When HgCd2ZnTe4 [I-4] is calculated with PET-MAD-S 1.6 (machine-learned potential), the ΔEf is -0.49 eV atom⁻¹.